Compound & Functional & Remark & Energy at the lower step edge relative to the terrace [eV] \\
\hline
single Au adatom at a type-A step edge (square microfacet) of Os(0001) & DFT (PBEsol) & - & -0.993 \\
In/W(110), single adatom at a close-packed step & DFT (PBEsol) & - & -0.714 \\
a single Ta adatom at a B step (with a triangular microfacet) of Rh(111) & DFT (PBEsol) & the adatom is metastable, as it's lower once it enters or rearranges the surface & -1.010 \\
single Mn adatom at a type-A step edge (square microfacet) of Al(111) & RPBE & the adatom is metastable, as it's lower once it enters or rearranges the surface & -0.898 \\
isolated Cr atom adsorbed at the B-type ledge of Pt(111) (triangular microfacet geometry) & DFT (PBEsol) & - & -0.806 \\
single Pt adatom at a type-A step edge (square microfacet) of Mg(0001) & RPBE & the adatom is metastable, as it's lower once it enters or rearranges the surface & -0.958 \\
single In adatom at a type-A step edge (square microfacet) of Re(0001) & r²SCAN+rVV10 & - & -0.794 \\
a single Mg adatom at a B step (with a triangular microfacet) of Ru(0001) & RPBE & - & -0.404 \\
single In adatom at a type-A step edge (square microfacet) of Au(111) & r²SCAN+rVV10 & - & -0.561 \\
single Pd adatom at a type-A step edge (square microfacet) of Ag(111) & r²SCAN+rVV10 & - & -0.874 \\
single Zr adatom at a type-A step edge (square microfacet) of Ni(111) & RPBE & - & -0.971 \\
single Sn adatom at a type-A step edge (square microfacet) of Pd(111) & RPBE & the slab's magnetism may be an artefact & -0.711 \\